Computed values

Formula, Symmetry, Method, Result
VAlTe2O8, P21/c, r2SCAN+rVV10, C46 -1.4 GPa
NiCrSb2, P-3m1, r²SCAN, ε′(633 nm) -1.8; Im(ε) at 633 nm 19